According to r2SCAN+rVV10//rev-vdW-DF2, Al(CH3)2(a) → Al(CH3)(a) + CH3(a) on the molybdenum (111) surface (remark: this method puts whole depositions too far uphill) has a ΔrE for separately adsorbed species of -0.08 eV. According to rev-vdW-DF2, the reaction Ru(cymene)* + O* → Ru(cyclo[C(CH(CH2)(CH3))CHCHC(CH3)CHCH])* + OH* on Ru(10-15) (cymene: p-cymene) (remark: this method puts whole depositions too far uphill) has a ΔrE for separately adsorbed species of 0.03 eV.